Calculated properties

rev-vdW-DF2 with HSE06 band edges predicts that P incorporated on the Zn sublattice in ordered Mg$_{0.25}$Zn$_{0.75}$Se (P$\bar{4}$3m) (ordered structure, atoms exchanged with the bulk elements) (remark: not checked against measurements) has a formation energy (E$_{F}$ = E$_{g}$/2) of 2.99 eV and an equilibrium charge state for a mid-gap Fermi level of 1 e. HSE06 predicts that a Si–Zr defect pair (Si$_{\mathrm{Y}}$–Zr$_{\mathrm{Y}}$) in cubic Y$_{2}$O$_{3}$ (lowest formation energy configuration for each q) (remark: not checked against measurements) has a lowest principal elastic dipole moment at charge 0 (positive sign: defect expands the lattice) of -16.4 eV, a median of the three elastic dipole tensor eigenvalues for the defect with charge 0 (positive when the crystal tends to expand) of -10.7 eV and a P$_{1}$ in the 0 charge state (elastic dipole principal values ordered P$_{1}$ ≥ P$_{2}$ ≥ P$_{3}$, positive for dilatation of the crystal) of 1.9 eV.